Calculated properties

Sr2TiSnO6 in I4/m, +1.6% uniaxial strain along [100] by rigid-ion Morse (force field) (remark: doubtful: this method may have relaxed the cell to another structure than the given one) -> volume per atom 12.8 Å³/atom
HgMnTe₂ in P4̄m2, +0.75% biaxial strain in the (001) plane by DFT-LDA -> volume per atom 31.0 Å³/atom
Hf₃SnO₈ in I4̄2m by GGA-PBE -> volume per atom 11.4 Å³/atom
Ti₂SiO₆ in C222 by SevenNet-0+D3(BJ) (machine-learned potential) -> volume per atom 17.8 Å³/atom
Y₄Ni₃O₁₀ in I4/mmm by PBE+U -> volume per atom 11.3 Å³/atom
Sc₃V₃N₈ in P6̄ by GGA-PBEsol -> volume per atom 14.3 Å³/atom
Ti₂CSn MAX phase, -0.8% biaxial strain in the (0001) plane by PET-MAD-S 1.6 (machine-learned potential) -> volume per atom 14.8 Å³/atom
CuAlTe₂ in P3m1, -2% biaxial strain in the (0001) plane by PET-OMAD-S (machine-learned potential) -> volume per atom 26.4 Å³/atom